Crystal, Space group, System, Theory, Remark, Direction-averaged hole mass mh (harmonic mean) [mₑ]
LaLuAl2O6, Imm2, (100)-plane biaxial strain: -1%, PBE, doubtful, 1.788
YAlO3, P3m1, -, PBEsol, -, 1.277